{"compound": "CrNi₉Sc₂", "space_group": "P4/mmm", "system": "+1% [001] uniaxial strain", "method": "BEEF-vdW", "net spin moment [μ_B/atom]": 0.09}
{"compound": "Tl2CuMnCl6", "space_group": "C2/m", "system": "spins parallel", "method": "HSE12", "net spin moment [μ_B/atom]": 0.40}
{"compound": "CoO₆RuSr", "space_group": "P3̄1m", "method": "EV93", "net spin moment [μ_B/atom]": 0.20}
{"compound": "Mn₃O₆W", "space_group": "R3̄", "system": "-1.5% [112̄0] uniaxial strain", "method": "Hartree-Fock", "remark": "not the ground state", "net spin moment [μ_B/atom]": 1.50}
{"compound": "LiO₃Ru", "space_group": "P2₁/c", "method": "HSE06", "remark": "doubtful", "net spin moment [μ_B/atom]": 0.20}
{"compound": "CuInMn₂Te₄", "space_group": "I4̄2m", "method": "LDA", "net spin moment [μ_B/atom]": 0.00}
{"compound": "F₆InMnV", "space_group": "P312", "system": "-1.2% [112̄0] uniaxial strain", "method": "r2SCAN", "net spin moment [μ_B/atom]": 0.78}
{"compound": "Co₇NiPt₂", "space_group": "P3m1", "system": "at a pressure of 20 GPa", "method": "r²SCAN-L", "net spin moment [μ_B/atom]": 1.29}
{"compound": "Ir5Co", "space_group": "Amm2", "system": "spins up-up-down-down", "method": "PBEsol", "remark": "doubtful", "net spin moment [μ_B/atom]": 0.00}
{"compound": "FeNi₄Ru", "space_group": "Pmmm", "method": "PBEsol", "net spin moment [μ_B/atom]": 0.70}
{"compound": "Ag₂As₂CuFeO₈", "space_group": "P4̄", "method": "AM05", "remark": "doubtful: the cells may be in different spin or electronic states, so their differences needn't come from the stated change", "net spin moment [μ_B/atom]": 0.31}
{"compound": "AlFeTl", "space_group": "I4mm", "method": "WC", "net spin moment [μ_B/atom]": 0.39}